Calculations on Zr2Ti2PbGa (I4mm, No. 107) with MACE-MPA-0 (machine-learned potential) yield an incompressibility of 102 GPa.
Calculations on MgZnGe2As4 (Pc) with PET-OMat-S (machine-learned potential) yield an incompressibility of 53 GPa.
With HSE06 hybrid DFT, we obtain for NbMoCN (R3m) an incompressibility of 314 GPa.
With DFT (PBEsol), we obtain for ScHfZnGa (P4mm, No. 99) an incompressibility of 104 GPa.